formula, symmetry, case, functional, result
monoclinic V2Te3, C2/m, -, r²SCAN+rVV10, "calculated band gap of the monolayer 0.37 eV; calculated monolayer direct band gap 0.56 eV; calculated E_g (monolayer, with SOC) 0.36 eV"
Pb2As3O6Cl, Pnma, -, DFT-HSE06, calculated band gap of the monolayer 4.83 eV
GeSiAsP, P3m1, -, DFT-HSE06, calculated band gap of the monolayer 1.72 eV
triclinic C13H7CdNO5, P-1, -, r²SCAN+rVV10, calculated band gap of the monolayer 3.43 eV
monoclinic TiSe, P21/m, -, r²SCAN+rVV10, calculated band gap of the monolayer 0.00 eV
monoclinic FeNb2Se6, C2/m, -, r²SCAN+rVV10, calculated band gap of the monolayer 0.00 eV
rhombohedral NbS2, R3m, layer: kind 3 of 3, r²SCAN+rVV10, calculated band gap of the monolayer 0.00 eV
orthorhombic AgPd2F11, Ibam, -, DFT-HSE06, calculated band gap of the monolayer 1.22 eV
monoclinic AsP, C2/m, -, DFT-HSE06, calculated band gap of the monolayer 2.47 eV
triclinic Cu2CrCl6, P-1, -, r²SCAN+U+rVV10, calculated band gap of the monolayer 0.00 eV; calculated monolayer band gap in one spin channel 2.91 eV
rhombohedral Bi2Ge3Te6, R-3m, -, DFT-HSE06, calculated band gap of the monolayer 1.11 eV
monoclinic WO2Br2, Cc, -, r²SCAN+rVV10, "calculated band gap of the monolayer 1.46 eV; calculated monolayer direct band gap 1.56 eV; calculated E_g (monolayer, with SOC) 1.40 eV"
orthorhombic SrSnO2, Pmmn, -, DFT-HSE06, calculated band gap of the monolayer 1.67 eV
trigonal CoPd2O6, P-31m, -, r²SCAN+U+rVV10, calculated band gap of the monolayer 1.72 eV; calculated monolayer direct band gap 1.88 eV
monoclinic WTe3, P21/c, -, DFT-HSE06, calculated band gap of the monolayer 0.32 eV
monoclinic In2ZrF6, C2/m, -, DFT-HSE06, calculated band gap of the monolayer 4.50 eV
triclinic C14H16CoO9, P-1, -, r²SCAN+rVV10, calculated band gap of the monolayer 1.35 eV; calculated monolayer direct band gap 1.35 eV
rhombohedral Mg3CdBr8, R-3m, -, DFT-HSE06, calculated band gap of the monolayer 4.87 eV
monoclinic ZrTaTe4, C2/m, -, r²SCAN+rVV10, calculated band gap of the monolayer 0.00 eV
monoclinic V3IBr7, Cm, -, DFT-HSE06, calculated band gap of the monolayer 1.22 eV
monoclinic NaYBr4, P2/m, -, DFT-HSE06, calculated band gap of the monolayer 4.60 eV
monoclinic PtP2S6, C2, -, DFT-HSE06, calculated band gap of the monolayer 2.15 eV
rhombohedral Sn3PoS8, R-3m, -, r²SCAN+rVV10, "calculated band gap of the monolayer 1.41 eV; calculated monolayer direct band gap 1.93 eV; calculated E_g (monolayer, with SOC) 1.39 eV"
monoclinic AlPoBr, P21/c, -, DFT-HSE06, calculated band gap of the monolayer 3.37 eV
Ge3As2Se6, R-3m, -, r²SCAN+rVV10, calculated band gap of the monolayer 0.44 eV; calculated monolayer direct band gap 0.48 eV
AsTe, C2, -, DFT-HSE06, calculated band gap of the monolayer 1.77 eV
rhombohedral Ag2HgMnCl6, R3, -, DFT-HSE06, calculated band gap of the monolayer 2.70 eV
monoclinic MgGeBr4, C2/m, -, DFT-HSE06, calculated band gap of the monolayer 3.58 eV
C5H3ClCuNS, P21/c, -, DFT-HSE06, calculated band gap of the monolayer 2.31 eV
monoclinic TiTaTe4, P2/m, -, r²SCAN+rVV10, calculated band gap of the monolayer 0.00 eV
Al(HPO4)(H2PO4)·H2O, P21/c, -, DFT-HSE06, calculated band gap of the monolayer 7.12 eV
rhombohedral AuSn4As3, R3m, -, r²SCAN+rVV10, calculated band gap of the monolayer 0.00 eV